According to PBE+D3(BJ), Mo3S3Se3Te2W [Pm, No. 6] (under biaxial strain of +1.5% in the (001) plane) has a mean electron effective mass of 0.64 electron masses. According to DFT-PBEsol, CdMnS3Zn [Imm2, No. 44] has a mean electron effective mass of 0.32 electron masses. According to LAK, AlLu3O6 [Pm, No. 6] has a mean electron effective mass of 0.38 electron masses. At the DFT-PBE level, GeN4SiZr [Pm, No. 6] shows a mean electron effective mass of 0.42 electron masses. At the PW91 level, GaVO4 [Cmmm] shows a mean electron effective mass of 0.69 electron masses. According to DFT-PBE, ordered Ge0.3125Si0.6875 [Pm, No. 6] (remark: doubtful: the gap is so narrow that the bands may be inverted) has a mean electron effective mass of 0.29 electron masses. At the DFT-PBE level, ordered MgS0.5Te0.5 [Cm, No. 8] shows a mean electron effective mass of 0.24 electron masses. According to revTPSS, PtS4Ti [P2/m, No. 10] (remark: doubtful: the gap is so narrow that the bands may be inverted) has a mean electron effective mass of 0.42 electron masses. According to DFT-PBE, a 2D sheet of ordered AlSe0.5S0.5 (+1% equibiaxial in-plane strain) has a mean electron effective mass of 0.51 electron masses. According to DFT (LDA), high quartz (silica) (external pressure of 5 GPa) has a mean electron effective mass of 0.60 electron masses. In the lab, SiO2 (amorphous) shows an electron mass of 0.5 m_e (film, tunnelling effective mass, thermally grown thin oxide, Fowler-Nordheim tunnelling). According to DFT-PBE, LaNaSeTe [R3m, No. 160] has a mean electron effective mass of 0.60 electron masses. At the DFT-PBEsol level, Cs2AgSbCl6 double perovskite [Fm-3m] shows a mean electron effective mass of 0.35 electron masses. According to PW91, Ba2LaNbO6 [C2/m] (-3.6% biaxial strain in the (001) plane) has a mean electron effective mass of 0.82 electron masses. At the DFT-PBEsol level, O6SbSrTa [F-43m, No. 216] shows a mean electron effective mass of 0.37 electron masses. At the DFT-PBE level, ordered W0.75Mo0.25O3 [I4mm, No. 107] (remark: doubtful) shows a mean electron effective mass of 0.23 electron masses. According to DFT-r2SCAN, ordered Ga0.5Al0.5N [P3m1, No. 156] (under biaxial strain of -0.75% in the (11-20) plane) has a mean electron effective mass of 0.25 electron masses. According to DFT-PBEsol, IGZO (InGaZnO4) [R3m, No. 160] (-1% strain applied along the [0001] axis) has a mean electron effective mass of 0.19 electron masses. In the lab, unstrained InGaZnO4 (amorphous) shows an electron mass of 0.34 m_e. At the WC level, GeSc2Se2Te2 [Imm2, No. 44] (remark: doubtful: the gap is so narrow that the bands may be inverted) shows a mean electron effective mass of 0.39 electron masses. According to PBE+D4, ordered GaTe0.25Se0.75 [P3m1, No. 156] has a mean electron effective mass of 0.08 electron masses. According to DFT-PBE, O8ReY3 [Cmcm, No. 63] has a mean electron effective mass of 1.87 electron masses. At the DFT-r2SCAN level, Pb2HfZrO6 [Fm-3m] shows a mean electron effective mass of 0.29 electron masses. At the DFT-PBEsol level, PbSSeZn [P3m1, No. 156] (remark: doubtful) shows a mean electron effective mass of 0.36 electron masses. According to DFT-PBEsol, Na6S5O [P31m] (+1.2% biaxial strain in the (0001) plane) has a mean electron effective mass of 0.34 electron masses. At the DFT-PBE level, a sheet of AuCl (-1% biaxial strain in its plane) shows a mean electron effective mass of 2.62 electron masses. At the DFT-PBE level, KCr3O8 [C2/m] shows a mean electron effective mass of 1.12 electron masses. At the AM05 level, Cs4SeS4 [P-43m] shows a mean electron effective mass of 2.48 electron masses. According to LAK, HfO8TiZr2 [Amm2, No. 38] (remark: doubtful) has a mean electron effective mass of 2.75 electron masses. At the DFT-PBEsol level, CGe2O6 [C222, No. 21] (in the unit cell of Si2CO6) shows a mean electron effective mass of 0.51 electron masses. At the DFT (LDA) level, Cd3Sc2O6 [R3m] shows a mean electron effective mass of 0.27 electron masses. According to DFT-PBE, geikielite (magnesium titanate) [R-3, No. 148] (under biaxial strain of +2% in the (0001) plane) (remark: doubtful) has a mean electron effective mass of 3.46 electron masses. According to DFT-PBEsol, HfO6Sr2Ti [P4mm, No. 99] (remark: doubtful) has a mean electron effective mass of 0.63 electron masses. At the DFT-PBEsol level, rock-salt cesium iodide (under biaxial strain of -3% in the (001) plane) shows a mean electron effective mass of 0.33 electron masses. Experiment gives unstrained CsI (CsCl type, Pm-3m) an electron mass of 0.42 m_e (band mass, not polaron mass).